DFT results

In$_3$As$_2$ in R-3m, rhombohedral | PET-OMat-S (machine-learned potential) | lowest zone-center optical phonon frequency (negative if imaginary) 36.12 cm-1
SrAl$_2$B$_2$O$_7$ in R32, rhombohedral | r²SCAN | lowest zone-center optical phonon frequency (negative if imaginary) 25.65 cm-1
Hf$_2$SnS$_4$Se$_2$ in Cm, monoclinic | r2SCAN+D3(BJ) (remark: without LO-TO splitting) | highest phonon wavenumber at q = 0 (without LO–TO splitting) 322 cm-1
Y$_2$ZnSi in Amm2, orthorhombic | r²SCAN | electronic density of states near the Fermi level (within about 0.2 eV) 0.846 states/eV per atom | mean Fermi speed 2.539 10⁵ m/s | orientationally averaged unscreened plasma frequency 2.886 eV | product of resistivity and electron mean free path, averaged over directions 17.20 10⁻¹⁶ Ω m²